DFT results

With vdW-DF3-opt2, we obtain for Cd3Hg2SeTe4 [Imm2] (remark: doubtful: it includes the strain energy of another functional's geometry) a formation enthalpy of -0.27 eV atom⁻¹.
Calculations on the (100) surface of In4GaAs2Sb3 [I-4m2] (6.7 Å film) with AM05 yield an electron affinity (EA) of 4.30 eV.
With r2SCAN+rVV10, we obtain for ZrCoGe [No. 62] a volume of 15.2 Å3/atom.
Calculations on a tantalum substitutional on germanium (Ta_Ge) in LiNbO3-type ZnGeO3 (1 in 8) with r²SCAN yield an a of 5.063 Å, a lattice constant c of 13.32 Å, an average of the 6 shortest interatomic distances from the doping site of 1.985 Å and a volumetric strain based on volume per atom of 3.927 %.
Calculations on Zn substituting for In in Hf4In2BN [P-3m1] (1 in 8) with PET-OMat-S (machine-learned potential) yield an energy of substitution of 0.53 eV.
Calculations on an YRuSb2(101) slab [No. 129] (11.8 Å film) with LDA yield a N(E) within ~0.2 eV of E_F of 0.446 states/eV per atom.
Calculations on a zinc substitutional on aluminum (Zn_Al) in Pt2Al [No. 62] (1 in 8) with r2SCAN+rVV10 yield a N(E) within ~0.4 eV of E_F of 0.352 states/eV per atom.
With r²SCAN, we obtain for the neutral nitrogen vacancy (V_N) (next to 4 Ta) in MgTa2N4 [No. 63] (42-atom cell) (remark: doubtful) a total spin moment per cell of 0.333 μB and a highest spin magnetic moment among all atomic sites of 0.018 μB.
Calculations on KAgRuF6 [No. 149] with LDA yield a highest spin magnetic moment among all atomic sites of 1.474 μB.
With GGA-PBEsol, we obtain for Nb8RuAl3C4 [No. 44] a N(E) within ~0.4 eV of E_F of 0.413 states/eV per atom.
Calculations on a KAg2VO4(100) slab [No. 121] (8.7 Å film) with HISS yield a calculated lowest direct bandgap of 3.327 eV.
With GGA-PBEsol, we obtain for a SrCaZn2Sn2(11-20) slab [No. 156] (9.3 Å film) a ⟨d_NN⟩ of 2.827 Å, an extent of the slab's atomic coordinates along the surface normal of 7.290 Å and a minimum distance between any two atoms of 2.678 Å.
With GGA-PBEsol, we obtain for a carbon substitutional on selenium (C_Se) in PdSe [No. 84] (1 in 16) an energy of substitution of 3.64 eV.
Calculations on an In2PAs(010) slab [No. 26] (21.9 Å film) with HSE06 yield a calculated energy band gap of 1.18 eV.
With SevenNet-0+D3(BJ) (machine-learned potential), we obtain for MgHgS2 [No. 26] a G_VRH of 14.89 GPa, a Young's modulus (Voigt–Reuss–Hill average) of 41.02 GPa, a Poisson's ratio (Hill) of 0.377, an isotropic aggregate V_P of 3.901 km s⁻¹, an aggregate shear-wave velocity V_S of 1.732 km s⁻¹ and a Debye temperature from elastic wave velocities of 201.2 K.
With r2SCAN+SOC, we obtain for Mg3La4Y [No. 123] (remark: doubtful: it includes the strain energy of another functional's geometry) a formation enthalpy of -0.08 eV atom⁻¹.
With r2SCAN+D3(BJ), we obtain for a nitrogen substitutional on oxygen (N_O) in VOF2 [No. 14] (1 in 8) a total spin moment per cell of 7 μB and a highest spin magnetic moment among all atomic sites of 0.826 μB.
Calculations on Bi substituting for Sb (site 1 of 2) in GeSbF5 [P1] (1 in 4) with HSE06+D3(BJ) yield a calculated maximum gap around the Fermi energy of 5.496 eV and a calculated energy gap between occupied and unoccupied states of 5.496 eV.
Calculations on a GeSiO4(010) slab [No. 7] (14.2 Å film) with HSE06@PBE yield an electron affinity (EA) of 4.42 eV.
With r2SCAN+rVV10, we obtain for a two-dimensional crystal of Cr2PdTe6 [No. 162] (2 layers) a total magnetic moment per atom of 0.60 μ_B/atom.
Calculations on a neutral calcium self-interstitial (Ca_i) in Ca2AgGa3Al4 [No. 115] (30-atom cell) with HSE06 yield a N(E) within ~0.4 eV of E_F of 0.228 states/eV per atom.
Calculations on NbFe2In [No. 225] with GGA-PBEsol yield a N(E) within ~0.4 eV of E_F of 0.586 states/eV per atom.
Calculations on a neutral H interstitial in PtNiCuAl [Pmmm] (32-atom cell) with HSE06 yield a N(E) within ~0.4 eV of E_F of 0.202 states/eV per atom.
With r²SCAN, we obtain for a zinc substitutional on germanium (Zn_Ge) (next to 10 Mo) in Mo5Ge3 [No. 15] (1 in 12) a N(E) within ~0.4 eV of E_F of 0.573 states/eV per atom.